DFT results

Crystal & Space group & System & Functional & Remark & Result \\
\hline
dried amorphous SiO$_2$ surface with strained, exposed Si and a free OH density of 1.4 nm⁻² & - & O atom (in C2H3O2; bonded to C) of reacted acetic acid (split into C2H3O2 (on Si) and H (on O)), adsorbed at a surface density of 0.69 × 10¹⁴ per cm² & r2SCAN+rVV10 & one small patch, and a learned potential made the glass; the surface is metastable, as it has a lower form; other products may be lower & d(O–C) 1.21 Å; height above the topmost non-hydrogen atom of the adsorbate-free surface 0.3 Å \\
Cl atom adsorbed on the clean Mo(110) surface & - & adsorbate surface density 0.89 × 10¹⁸ m⁻² & vdW-DF2 & - & shortest interfacial Cl-Mo bond, adsorbate Cl to substrate Mo 2.57 Å \\
isolated Ti atom on defective free-standing ML 1H-WS$_2$ (one V_S, upper S sublayer) & - & - & r2SCAN+rVV10 & not checked against measurements & permeation barrier through the sheet from the upper side, relative to the adsorption site where the atom lands 4.94 eV; bottom-to-top penetration barrier (E$_b$) from the as-landed adsorbed state 2.59 eV \\
Al vacancy on Al-terminated Cmmm Al2Ti(110) & - & no reconstruction, termination of lowest surface energy, lattice parameters a < b & RPBE & the same calculation in r2SCAN missed its lab check on pure metals' adatoms; uses lower magnetic states in which it wasn't relaxed; this ideal face wouldn't be stable in equilibrium & E$_m$ (∥ [001]) 0.32 eV; activation energy for diffusion along [001] (formation + migration), stoichiometric crystal at 300 °C 0.47 eV; hopping barrier across [001] 1.47 eV; Arrhenius activation energy for diffusion (formation + migration) at right angles to [001], stoichiometric material at 300 °C 1.63 eV \\
HfZrO4 & Pc & N on O's site, polar orthorhombic phase, Hf and Zr in alternate (001) planes, charge +1, at a 3-fold site of O, C1 symmetry & PBEsol at r2SCAN's lattice & - & d(N–O) at the defect 1.517 Å \\
Al vacancy on the Al-terminated (111) surface of CsCl-type RuAl & - & unreconstructed surface, lowest-energy termination & DFT (r2SCAN) & this method missed its lab check on pure metals' adatoms; this ideal face wouldn't be stable in equilibrium; uses lower magnetic states in which it wasn't relaxed & saddle-point energy for migration relative to the initial site 1.16 eV; E$_f$ + E$_m$, stoichiometric, 300 °C 1.53 eV \\
polar orthorhombic (Pca21) HfO2 with Ce on 6.25% of the cation sites, with the dopants filling adjacent cation planes in turn, normal to the polar phase's c axis & - & stress-free, Hf30Ce2O64 cell & r2SCAN+rVV10 & not checked against measurements & theoretical VBM–CBM gap (counting any defect levels) 2.40 eV \\
Hf$_{0.5}$Zr$_{0.5}$O$_2$:Al (6.25 cat%) in the monoclinic P21/c phase with compensating V_O on 1.56% of sites & - & in-plane lattice fixed to the polar phase's (001) plane at -1% biaxial strain, most stable orientation of this phase, one Hf$_{15}$Zr$_{15}$Al$_2$O$_{63}$ special quasirandom structure & DFT-LDA & not checked against measurements & energy relative to the polar orthorhombic Pca2_1 film -26.8 meV per formula unit \\